DFT results

rhombohedral ordered Zn0.6Hg0.4Te [R3m] by Stillinger-Weber (force field) (remark: without LO-TO splitting) => highest phonon wavenumber at q = 0 (without LO–TO splitting) 270 1/cm
orthorhombic In4N3As [Pmm2] by DFT-HSE06 => volume per atom 18 Å3/atom